crystal, space group, case, method, result
InMoO4F, C2/m, +3% uniaxial strain along [001], r2SCAN, volume per atom 17.3 A^3/atom
TiRhAl6, P4/mmm, -, PBEsol, elastic modulus C33 195.9 GPa; elastic modulus C44 93.09 GPa; ν (Hill average) 0.253; longitudinal sound velocity vl (polycrystalline) 7.219 km/s; aggregate shear-wave velocity VS 4.153 km/s; Debye temperature from elastic wave velocities 558.5 K